{"formula": "SnSi5C3Ge3", "sg": "#156", "case": "uniaxially strained by -0.5% along [0001]", "xc": "DFT-PBE", "calculated energy gap [eV]": 0.00}